Task: estimate the r²SCAN result for BaLaFe4O7 in I-4.
Answer: maximum spin magnetic moment on a single atom 3.714 μ_B

Task: estimate the optB88-vdW result for Ir3Rh3Al2 in Pmmm (remark: doubtful: it includes the strain energy of another functional's geometry).
Answer: heat of formation -0.4 eV per atom

Task: estimate the PET-OMAD-S (machine-learned potential) result for Nb6AlPb in Pm-3 (remark: without LO-TO splitting).
Answer: highest phonon wavenumber at q = 0 (without LO–TO splitting) 267 cm⁻¹

Task: estimate the MACE-MPA-0 (machine-learned potential) result for HfCoC2 in P4/nmm.
Answer: atomic volume 10 Å³/atom